Simulation summary

Within r2SCAN+SOC, a neutral missing Al atom in hexagonal Al1 Sb3 Zr5 [#193] (36-atom cell, from the pure elements) (remark: doubtful: it includes the strain energy of another functional's geometry) is found to have a defect formation energy of 1.27 eV.

Within HSE06, substitutional Ba on the Rb site in tetragonal Cu1 O1 Rb1 [#139] (1 in 12) (remark: doubtful) is found to have a total magnetic moment per cell of 0.250 Bohr magnetons and a maximum local spin moment of 0.006 Bohr magnetons.

2H-ScCuO2 was studied in HSEsol, where its theoretical largest spacing between adjacent energy levels near the Fermi level equals 3.634 eV and its theoretical occupied-unoccupied gap equals 3.634 eV. In experiments on ScCuO2 (phase not stated), the optical gap is 3.3 eV.

Within r2SCAN, substitutional Co on the Ni site in tetragonal Ga2 Mn1 Ni1 Rh4 [#123] (1 in 4) is found to have a lattice constant a of 4.230 Å, a unit-cell parameter c of 5.974 Å, an average bond length at the dopant site (8 nearest neighbors) of 2.573 Å and a volume change per atom of 0.167 %.